Compound & Symmetry & System & Method & Remark & Result \\
\hline
BaAuIn & P-6m2, No. 187 & - & SG4 & - & electronic density of states near the Fermi level (within about 0.2 eV) 0.628 states/eV per atom; average vF 5.511 10⁵ m/s; direction-averaged ωp 4.605 eV; basal-plane Drude plasma energy ħω_p 4.759 eV; free-carrier plasma energy in the c direction 4.279 eV; direction-averaged resistivity scaling figure of merit (ρ0λ) 15.88 10⁻¹⁶ Ω m² \\
Y2PdGa & Amm2, No. 38 & - & DFT-r2SCAN & - & electronic density of states near the Fermi level (within about 0.2 eV) 0.746 states/eV per atom; average vF 3.073 10⁵ m/s; direction-averaged ωp 2.937 eV; direction-averaged resistivity scaling figure of merit (ρ0λ) 21.22 10⁻¹⁶ Ω m² \\
ScB2C2 & I4/mcm, No. 140 & - & DFT-PBEsol & - & electronic density of states near the Fermi level (within about 0.2 eV) 0.216 states/eV per atom; Hill-averaged shear modulus GH 104.9 GPa; Hill-averaged Young's modulus 266.1 GPa; stiffness matrix element C11 557.9 GPa; stiffness matrix element C12 288.4 GPa; stiffness matrix element C13 24.52 GPa \\
TaTi2Mo3 & P4/mmm, No. 123 & - & DFT-r2SCAN & - & electronic density of states near the Fermi level (within about 0.2 eV) 1.498 states/eV per atom; direction-averaged ωp 7.354 eV; basal-plane Drude plasma energy ħω_p 7.528 eV; free-carrier plasma energy in the c direction 6.995 eV; direction-averaged resistivity scaling figure of merit (ρ0λ) 4.795 10⁻¹⁶ Ω m²; ρλ perpendicular to the c-axis 4.484 10⁻¹⁶ Ω m² \\
SnNiSb & F-43m & - & r2SCAN+rVV10 & - & electronic density of states near the Fermi level (within about 0.2 eV) 0.566 states/eV per atom; average vF 7.186 10⁵ m/s \\
ordered Ta3Te1.5S0.5 & Amm2, No. 38 & - & DFT-r2SCAN & doubtful & electronic density of states near the Fermi level (within about 0.2 eV) 0.578 states/eV per atom \\
Ir7In & Fm-3m, No. 225 & - & LDA (VWN) & - & electronic density of states near the Fermi level (within about 0.2 eV) 0.769 states/eV per atom \\
ordered AlP0.8Sb0.2 & R3m, No. 160 & - & DFT-PBEsol & - & electronic density of states near the Fermi level (within about 0.2 eV) 0.054 states/eV per atom; Hill-averaged shear modulus GH 38.08 GPa; Hill-averaged Young's modulus 97.98 GPa; stiffness matrix element C11 131.0 GPa; stiffness matrix element C12 50.91 GPa; stiffness matrix element C13 43.47 GPa \\
WPd4 & I4/m & - & PBEsol+SOC & - & electronic density of states near the Fermi level (within about 0.2 eV) 0.750 states/eV per atom \\
ZnInGe & P4/nmm, No. 129 & - & DFT-PBEsol & doubtful & electronic density of states near the Fermi level (within about 0.2 eV) 0.339 states/eV per atom \\
BaCu4As2 & Cmmm, No. 65 & under 15 GPa & OFR2 & - & electronic density of states near the Fermi level (within about 0.2 eV) 0.350 states/eV per atom \\
Mg3Ti4Al & P4/mmm, No. 123 & keeping the Mg3Sc4Al lattice & PBEsol+SOC & doubtful & electronic density of states near the Fermi level (within about 0.2 eV) 1.098 states/eV per atom; maximum atom-resolved spin moment 0.843 Bohr magnetons; maximum on-site orbital magnetic moment (absolute value) 0.018 Bohr magnetons \\
MoCu2Al & P63/mmc, No. 194 & - & r2SCAN-L & - & electronic density of states near the Fermi level (within about 0.2 eV) 0.631 states/eV per atom; spin polarization around the Fermi energy 49.02 %; maximum atom-resolved spin moment 1.000 Bohr magnetons \\
ZrRuRhGa & F-43m, No. 216 & - & DFT-PBEsol & - & electronic density of states near the Fermi level (within about 0.2 eV) 0.099 states/eV per atom; Hill-averaged shear modulus GH 95.31 GPa; Hill-averaged Young's modulus 248.4 GPa; stiffness matrix element C11 333.7 GPa; stiffness matrix element C12 148.9 GPa; stiffness matrix element C44 97.31 GPa \\
BaMg2Cu2 & I4/mmm, No. 139 & - & DFT (LDA) & - & electronic density of states near the Fermi level (within about 0.2 eV) 0.561 states/eV per atom \\
In2Au2Pd & P-3m1, No. 164 & - & DFT (LDA) & - & electronic density of states near the Fermi level (within about 0.2 eV) 0.376 states/eV per atom \\
CaPtAgGe2 & F222 & on the lattice of SrPtAgGe2 & DFT-r2SCAN & - & electronic density of states near the Fermi level (within about 0.2 eV) 0.446 states/eV per atom \\
SrZn2Ge2 & P-3m1 & on the lattice of SrSn2Ge2 & WC & - & electronic density of states near the Fermi level (within about 0.2 eV) 0.650 states/eV per atom \\
NiPtAl2 & P4/mmm, No. 123 & [001] axis strained uniaxially by -1.6% & r2SCAN+rVV10 & - & electronic density of states near the Fermi level (within about 0.2 eV) 0.392 states/eV per atom; average vF 7.003 10⁵ m/s; E(ε) − E(0) 0.855 meV/atom; uniaxial stress σ (positive in tension) -0.548 GPa \\
Ta3Mo & Immm, No. 71 & - & PBEsol+SOC & - & electronic density of states near the Fermi level (within about 0.2 eV) 0.949 states/eV per atom \\
TaMoW2 & Fm-3m, No. 225 & keeping the TaNbW2 lattice & HISS & - & electronic density of states near the Fermi level (within about 0.2 eV) 0.309 states/eV per atom; average vF 8.641 10⁵ m/s \\
VMnIrNi & Pmmm & +1% uniaxial strain along [100] & optB88-vdW & doubtful & electronic density of states near the Fermi level (within about 0.2 eV) 0.971 states/eV per atom; average vF 2.905 10⁵ m/s; spin polarization around the Fermi energy -1.05 %; maximum atom-resolved spin moment 2.427 Bohr magnetons \\
TiNb2WN4 & P3m1, No. 156 & - & DFT-HSE06 & - & electronic density of states near the Fermi level (within about 0.2 eV) 0.194 states/eV per atom \\
NiAuTe & P4/nmm, No. 129 & - & DFT (LDA) & - & electronic density of states near the Fermi level (within about 0.2 eV) 0.461 states/eV per atom \\